Calculated properties

DFT-r2SCAN run on a-InGaZnO4 (low density, 5.53 g/cc), O atom (bonded to 1 In, 1 Ga and 1 Zn; to 2 In and 1 Ga without the defect; 2.86 Å from the defect) at an O vacancy holding one H (charge -1; as H on metal; the missing O was bonded to 1 In, 1 Ga and 1 Zn; nearest metals Ga at 1.8 Å, Zn at 1.9 Å, In at 2.6 Å, Ga at 2.8 Å and Ga at 3.4 Å) (remark: such values missed their lab check; a learned potential made the glass; metals trap two of the electrons, and in HSE06 such forms are almost never as stable as charge +1) finished: ¹⁷O quadrupole coupling C_Q (eQV_zz/h) = 3.68 MHz, quadrupole asymmetry parameter η = 0.17
ωB97M(2) with measured sublimation enthalpies run on reaction 4 Zn(C2H5)2(g) + MoI4(g) → Mo(s) + 4 Zn(C2H5)I(g) + 4 C2H4(g) + 2 H2(g) (remark: the same calculation in ωB97M-V missed its lab check) finished: ΔH_rxn(298 K) = -1.41 eV
PBEsol ΔSCF on r2SCAN+rVV10 geometries run on α-cristobalite SiO2(101) with 4.9 single silanols per nm², C atom (in C3H9HfO3; bonded to 3 H and O; one of 3 alike) of the adsorbed product of the step O-H* + Hf(OMe)4 → O-Hf(OMe)3* + MeOH, coverage 0.61 per nm² (remark: its lab check passed, but had no case like this; the product may have lower forms) finished: C 1s XPS peak position on a binding-energy scale zeroed at the adsorbate-free surface's vacuum level and calibrated with one measured line = 291.96 eV
r2SCAN-D4//PBE0-D3(BJ) run on gas-phase reaction Zn(OiPr)2 + HF → ZnF(OiPr) + iPrOH (remark: not checked against measurements) finished: ΔrH(298 K) = -28.8 kJ mol⁻¹
r2SCAN+rVV10//rev-vdW-DF2 run on Al(C2H5)3 + CuCl → Al(C2H5)3Cl + Cu reaction with all species adsorbed on Al-terminated θ-CuAl2(001) (remark: this method puts whole depositions too far uphill; the surface itself rearranges) finished: reaction energy for separately adsorbed reactants and products = 0.03 eV
r2SCAN ΔSCF on r2SCAN+rVV10 geometries run on hydroxylated (-111) surface of monoclinic HfO2 with 2.3 terminal and 2.3 bridging OH groups per nm², surface Hf atom (bonded to 6 O, and to O of the adsorbate; 1.8 Å below the adsorbate-free surface's top heavy atom; one of 2 alike) beside reacted hexafluoroacetylacetone (enol) (split into C5HF6O2 (on Hf) and H (on O)), areal coverage of 0.76 per square nanometer (remark: its lab check passed, but had no case like this; other products may be lower; less sure for a transition metal in a compound) finished: Hf 4f7/2 chemical shift referenced to the substrate's own Hf 4f7/2 line = 0.15 eV, Hf 4f7/2 initial-state shift vs. the substrate line = 0.09 eV, final-state contribution to the Hf 4f7/2 core-level shift relative to the substrate peak = 0.06 eV
DD-PBE0 run on V_O in amorphous In-Zn-O (In:Zn = 5:1 at. ratio), sample #3 (174 atoms), Fermi level at the CBM, relative to ½O2 (remark: a learned potential made the glass; not checked against measurements; corrected for the glass's own relaxation) finished: E_f + E_m (lowest formation energy, long-range migration barrier), q = +2 = 2.86 eV
PBE0-D3(BJ)//ωB97X-D3(BJ) run on the gas-phase dissociative ionization e⁻ + TaF5(NH3) → TaF4(NH3)⁺ + F + 2 e⁻ (remark: not checked against measurements) finished: E_th (thermochemical, 0 K) = 12.59 eV
PBEsol on r2SCAN geometries run on WC [P-6m2, no. 187], vacancy-assisted Co migration, occupying the C lattice site, associated with a missing C atom (remark: the same calculation in r2SCAN missed its lab check) finished: activation energy of diffusion at a fixed vacancy concentration = 2.18 eV
DFT-r2SCAN run on Pt [Fm-3m, no. 225], cadmium on the platinum sublattice at the γ_us configuration for (111) slip by 1/6[11-2] (remark: not checked against measurements) finished: E_seg at the site nearest the fault plane, negative for binding = -0.106 eV, change in fault energy per 1% of sites, estimated for a dilute random solid solution = -7.0 mJ/m²
DFT-HSE06 run on zinc-blende Ge0.5Si0.5, point defect C(i) (remark: a lower state may be missing; this method missed its lab check on levels) finished: FWHM at 300 K of the luminescence from electron capture by a centre of charge +1 = 0.23 eV
RPBE//rev-vdW-DF2 run on *Ru(C2H4)Cl3 → *RuCl3 + *C2H4 on the Al-terminated (100) facet of RuAl (remark: this method puts whole depositions too far uphill; the program warned about an electronic state; a bond is so stretched that an adsorbate may be little more than its pieces) finished: reaction energy for separately adsorbed reactants and products = 0.65 eV
RPBE//rev-vdW-DF2 run on NiSi deposition via Ni(PF3)4(g) + SiH2Cl2(g) → NiSi(s) + 4 PF3(g) + 2 HCl(g) (remark: this method missed its lab check, putting depositions too far uphill) finished: E_elec(products) − E_elec(reactants) = 1.94 eV, reaction Gibbs energy at 200 °C with all gaseous species at partial pressures of 1 bar = -1.14 eV, reaction Gibbs energy at 300 °C with all gaseous species at partial pressures of 1 bar = -1.72 eV, reaction Gibbs energy at 400 °C with all gaseous species at partial pressures of 1 bar = -2.29 eV
RPBE-D3//r2SCAN+rVV10 run on tBuNH2 adsorbed on Si(100)-(2×1), with one Cl on each dimer atom, molecular adsorbate, areal density 0.85 nm⁻² (remark: not checked against measurements; at best metastable, as a reacted form is lower in r2SCAN+rVV10) finished: E_ad (negative values indicate attraction to the surface) = -0.27 eV
harmonic transition-state theory on optB88-vdW//rev-vdW-DF2 run on surface reaction Al(CH3CH(CH2)CH3)3Cl(ads) + RhCl2(ads) → Al(CH3CH(CH2)CH3)2Cl(ads) + Rh(CH3CH(CH2)CH3)Cl2(ads) on RhAl(110) with Al/Rh termination (remark: the same calculation in rev-vdW-DF2 missed its lab check on barriers; an adsorbate has partly split; a much lower path may exist; further bonds break past the saddle) finished: log10(k_rev/s⁻¹) at 300 °C, per site at unit coverages = -3.5
LAK with a full core hole on r2SCAN geometries run on amorphous mixed oxide of indium, gallium and zinc in the atomic proportions 2:2:1, O atom (neighbours Ga at 1.80 Å (which has 4 O), Zn at 2.06 Å (5 O), In at 2.09 Å (6 O)), quenched sample no. 4, free of defects, convolved with a 1 eV broadening function, energies calibrated on the observed peak of ZnO (remark: not checked against measurements; a learned potential made the glass) finished: O K-edge absorption cross section at the 1st of 3 peaks = 0.99 Mb, peak absorption cross section at the oxygen K edge (2nd peak out of 3) = 0.98 Mb, O K-edge NEXAFS cross section at the 3rd of 3 maxima = 0.40 Mb
DFT-r2SCAN run on SiO2 on Si0.5Ge0.5(001) strained to Si, Si dangling bond (backed by two Si and one Ge, a model of the Pb1 centre) near the interface, 1.0 Å into the Si0.5Ge0.5 from interface 1, total charge +1, reaction: Si-H + H on an anion → bare Si + H2 (remark: one path at one site in one model; a lower spin state wasn't relaxed; the same calculation in HSE06 missed its lab check) finished: relative TS energy (reference: neutral dangling bond alone + H2 gas + hole at E_v of Si0.5Ge0.5) = 0.93 eV
r2SCAN+rVV10 run on wurtzite-structure Al0.75Sc0.25N with 12.5% cation-site occupancy by silicon and 4.17% charge-compensating metal-site vacancies, single-domain, fully relaxed Al28Sc12Si6N48 supercell, one special quasi-random structure (remark: this method missed its lab check) finished: piezo coefficient d33 = 13.2 pm/V, piezo coefficient d31 = -4.6 pm/V, piezo coefficient d15 = -2.2 pm/V, clamped-film piezoelectric coefficient d33,f along c = 9.00 pm/V
transition-state theory on r2SCAN+rVV10 run on adsorbate-free GaN(10-10), etch step CHF3(g) → CF2 (near the surface, with no covalent bond to it) + F (on 1 Ga) + H (on 1 N) (CHF3 breaking its C-F bond), 0.99 nm² supercell (remark: not checked against measurements) finished: log10 of the reaction rate per free site in s⁻¹ from the gas phase at 1 Torr and 25 °C = 2.5, log10 of the reaction rate per free site in s⁻¹ from the gas phase at 1 Torr and 250 °C = 2.4, log10 of the reaction rate per free site in s⁻¹ from the gas phase at 1 Torr and 600 °C = 2.6, log10 of the rate constant in s⁻¹ for reaction from the adsorbed state at 25 °C = 3.9, log10 of the rate constant in s⁻¹ for reaction from the adsorbed state at 250 °C = 7.8, log10 of the rate constant in s⁻¹ for reaction from the adsorbed state at 600 °C = 9.9
RPBE at r2SCAN's lattice run on α-Al2O3, point defect O(i), charge -2, C2 symmetry, local vibrational mode: the highest of 2 (remark: its lab check passed, but had no case like this) finished: harmonic wavenumber for a supercell of 80 lattice sites with single-k-point sampling = 961 cm^-1
PBE0-D3(BJ)//ωB97X-D3(BJ) run on gas-phase ion-pair dissociation e⁻ + PbS2 → PbS⁺ + S⁻ + e⁻ (remark: not checked against measurements) finished: E_th (thermochemical, 0 K) = 8.53 eV
DFT-r2SCAN run on Heusler LiNi2Sn (remark: not checked against measurements; the lattice has imaginary phonons at 295 K in one or more functionals) finished: areal ballistic conductance for transport normal to the (001) plane = 1.00 ×10¹⁵ S/m², areal ballistic conductance for transport normal to the (110) plane = 1.02 ×10¹⁵ S/m², areal ballistic conductance for transport normal to the (111) plane = 1.05 ×10¹⁵ S/m², mean ballistic G/A, averaged over all planes = 1.02 ×10¹⁵ S/m²
DFT-HSE06 run on interstitial O2 in a-InGaZnO with In:Ga:Zn = 5:1:6 (remark: a learned potential made the glass; not checked against measurements, and a related check on crystals missed) finished: standard deviation of the defect transition level between charge states 0 and -2 across sites neighbouring voids = 0.17 eV, standard deviation of the defect transition level between charge states 0 and -1 across sites neighbouring voids = 0.05 eV, standard deviation of the defect transition level between charge states -1 and -2 across sites neighbouring voids = 0.34 eV
LAK on r2SCAN geometries run on amorphous In-Ga-Zn oxide (In:Ga:Zn = 2:1:1), O atom (bonded to 1 In and 3 Ga at 2.00 to 2.14 Å), defect-free, quenched sample 4 (remark: such values missed their lab check; a learned potential made the glass) finished: ¹⁷O quadrupole coupling C_Q (eQV_zz/h) = 1.98 MHz